When ZrWSe8 (P422) is calculated with WC, the density of states within about 0.2 eV of the Fermi energy is 0.296 states/eV per atom.
When Pd4GeSi (P-6m2) (at 2.5 GPa) is calculated with DFT (PBE), the density of states within about 0.2 eV of the Fermi energy is 0.476 states/eV per atom.
When fcc Al is calculated with PBE+D3, the density of states within about 0.2 eV of the Fermi energy is 0.375 states/eV per atom, the Fermi velocity averaged over the Fermi surface is 14.93 10⁵ m/s, the polycrystalline shear modulus in the Voigt-Reuss-Hill approximation is 36.61 GPa, the Hill Young's modulus E_H is 95.93 GPa, the VRH Poisson's ratio is 0.310 and the longitudinal sound velocity v_l (polycrystalline) is 6.902 km/s. In the lab, it shows a shear modulus of 26 GPa (typical value), a Young's modulus of 69 GPa (wire), a Poisson's ratio of 0.33 (cast) and a longitudinal speed of sound of 6.4 km/s (plate (bulk) velocity).
We ran r2SCAN+rVV10 on monoclinic SnReSe4 (P2/m) (at 1 GPa) and found that its density of states within about 0.2 eV of the Fermi energy is 0.477 states/eV per atom, its spin polarization near E_F is -17.80 % and its maximum local spin moment is 0.626 μB.